DFT results

| crystal | space group | case | functional | remark | result |
|---|---|---|---|---|---|
| N occupying the oxygen site in amorphous 4:2:3 In-Ga-Zn oxide | - | O site originally coordinated by three In at 2.07, 2.10 and 2.17 Å, Fermi level at the CBM, relative to ½N2 and ½O2 | DD-PBE0 | a learned potential made the glass; not checked against measurements, and a related check on crystals missed; a single hole may be bound too weakly; one site in one model | formation energy of the defect in the 0 charge state 4.68 eV |
| nitrogen substituting for oxygen in amorphous indium gallium oxide with In:Ga = 3:1 | - | fourfold O site in the pristine host, with Ga at 1.85 Å and In at 2.17, 2.31 and 2.32 Å | HSE06 (relaxed in HSE06) | a learned potential made the glass; not checked against measurements, and a related check on crystals missed; one site in one model; includes a lasting rearrangement of the glass | (+1/−1) charge transition level above the VBM 1.61 eV |
| gas-phase reaction Ni(dmap)2 → NiH(dmap) + CH3N(CH3)CH2C(CH3)O | - | dmap: 1-dimethylamino-2-propoxide | r²SCAN+rVV10//ωB97M-V | the same calculation in ωB97M-V missed its lab check on main-group barriers; the saddle lies below the separated products; a ground state's spin is unsure; the products need a change of spin | single-step activation enthalpy at 298 K 148.0 kJ/mol |
| a free-standing (110) film of 8 cation layers cut from tetragonal (P42/nmc) HfO2 | - | indexed on a 3.6 × 3.6 × 5.2 Å cell, bare | LDA on r²SCAN+rVV10 geometries | not checked against measurements | parent-crystal ΔE vs. bulk monoclinic (P21/c) 114.6 meV per cation |
| (2×1) Si0.5Ge0.5(100) with one chlorine atom chemisorbed on each atom of the surface dimers | - | etch step (*Ge)2SiCl2 + HCl(g) → (*Ge)SiCl3 + *GeH (HCl breaking the Si-Ge back bond; once the site has reacted with 1 Cl2), site: Si, initial bonds: Cl 2.03 Å, Cl 2.09 Å, Ge 2.37 Å, Ge 2.43 Å, bond broken: 2.37 Å, cell area: 1.22 nm² | HSE06-D3(BJ)//r²SCAN+rVV10 with a ωB97M-V cluster correction | r2SCAN+rVV10 missed its lab check on barriers; a lower path may exist; includes the strain of a crowded layer; one random arrangement of the alloy; other bonds change too | intrinsic activation barrier (referenced to the adsorbed reactants) 2.02 eV; E(TS) − E(separated reactants) 1.85 eV; ΔE‡_rev 1.74 eV; overall activation energy (maximum energy increase from any state to any subsequent state) 2.02 eV |
| MoP | P-6m2 | free-standing 0.8 nm thick (0001) film, 5 atomic layers, both faces Mo-terminated, with 5.5 F atoms/nm² adsorbed in an ordered layer on the top face, 300 K, current along [1-100] | PBEsol + non-self-consistent spin-orbit coupling on rescaled r²SCAN geometries | not checked against measurements; for the clean film: functionals differ widely on its moments | ballistic conductance normalized to the clean-film value in the same crystallographic direction 0.714 |
| α-cristobalite SiO2(101) with 4.9 single silanols per nm² | - | O atom (in C6H18N3O3Sn; bonded to 2 O) of the adsorbed product of the step O-Sn(NMe2)3* + O3 → O-Sn(NMe2)2(NMeCH2-OOOH)* (earlier: Sn(NMe2)4 binds at O-H and loses NMe2 as HNMe2), coverage 0.61 per nm² | PBEsol ΔSCF on r²SCAN+rVV10 geometries | not checked against measurements; the product may have lower forms; less sure, as electrons probably drifted into a level that the hole pulls down | core-level O 1s binding-energy shift (relative to O bonded to 2 O in gaseous O3) -6.28 eV |
| hydroxylated α-Al2O3(0001), with 15.3 bridging OH per nm² | - | band of the Hf-O stretch of O bonded to two Al and Hf (mixed with the skeletal bend at Al bonded to six O; Al-O stretch of O bonded to two Al and Hf; one mode per cell) at the reacting site before the step O-HfCl3* + H2O → O-HfCl2(OH)* + HCl (earlier: HfCl4 binds at O-H and loses Cl as HCl), 1.4 nm² cell | rev-vdW-DF2 | not checked against measurements | IR intensity per cell with the field normal to the surface 120 km/mol |
| porous OSG (SiCOH) with CH3/Si = 2/3 (Si27C18O45H54 cell) | - | reaction Si-CH3 + HCl → Si-Cl + CH4 of one molecule with one Si-CH3 bond, at one 1.84 Å bond picked for a low transition state, with the attacked Si bonded to O at 1.61, O at 1.63, O at 1.63 and C at 1.84 Å, and the leaving C to 3 H and 1 Si at angles of 111°, 111° and 112° to the bond, with the molecule beside it, before it reacts | r²SCAN+rVV10 | the glass is a bond-switching model | internuclear distance r between the attacked silicon and the leaving carbon 1.84 Å; interatomic distance from the attacked Si center to the Cl of the reacting molecule 4.66 Å; distance between the attacking molecule's chlorine and the transferring hydrogen 1.30 Å; distance between the leaving C and the transferred H 5.68 Å |
| gaseous SiH2Cl2 | - | name: dichlorosilane (DCS) | ωB97M-V//ωB97X-D3(BJ) | - | IE_v 11.60 eV; adiabatic ionization energy 11.23 eV; adiabatic electron affinity EA_ad 0.25 eV |
| gas-phase dissociation WO(NMe2) → W(NMe2) + O | - | - | r²SCAN-D4//ωB97X-D3(BJ) | not checked against measurements | 0 K bond dissociation energy 7.79 eV |
| pristine W(110) | - | reaction HfCp(NMe2)3 → C11H22HfN3* + H* (by C-H scission; HfCp(NMe2)3 = (cyclopentadienyl)tris(dimethylamido)hafnium), 1.13 nm² supercell | rev-vdW-DF2//r²SCAN+rVV10 | r2SCAN+rVV10 missed its lab check on barriers; crowded by its periodic images; the adsorbed molecule has a nearly broken bond | ΔE‡ (from the adsorbed state) 0.82 eV |